Simulation summary

Task: estimate the PBEsol result for CaYAgSe₃ (Cmcm).
Answer: m_e* 0.91 m0

Q: What does HSE06 give for LiTaIrAl (F4̄3m)?
A: The m_e* is 0.35 m0.

Task: estimate the rVV10 result for Si₂SSe₃ (Cm).
Answer: m_e* 0.63 m0

Q: What does HSE06 give for Pb₃Zn₂S₂Se₃ (R3m) (remark: doubtful)?
A: The m_e* is 0.31 m0.

Task: estimate the WC result for MgGeN2 (I-42d).
Answer: m_e* 0.23 m0

Q: What does TM give for TiSnS₂Te₂ (C2) (remark: doubtful)?
A: The m_e* is 1.25 m0.

Q: What does r2SCAN+rVV10 give for SiGe9 (Cm) (remark: doubtful)?
A: The m_e* is 0.12 m0.

Task: estimate the HSE06 result for Pb₂SnSTe₂ (P3m1).
Answer: m_e* 0.15 m0

Q: What does SOGGA give for SrInGaSnO₆ (R3)?
A: The m_e* is 0.21 m0.

Q: What does r2SCAN+D3(BJ) give for BaSr₃CaO₅ (Cm)?
A: The m_e* is 0.54 m0.

Q: What does PBEsol give for Na₂KPO₄ (I4̄2m)?
A: The m_e* is 0.49 m0.

Task: estimate the LDA result for Sn₃N₄ (Pnma).
Answer: m_e* 0.10 m0

Task: estimate the r²SCAN result for In2Al3As2Sb3 (R3m).
Answer: m_e* 0.06 m0

Q: What does PBEsol give for BaPtSeO6 (P312)?
A: The m_e* is 1.02 m0.

Q: What does LDA give for LiAgTaNbO₆ (R3)?
A: The m_e* is 1.16 m0.

Q: What does PBEsol give for Cd4ZnHgSe6 (P1) (remark: doubtful: the gap is so narrow that the bands may be inverted)?
A: The m_e* is 0.03 m0.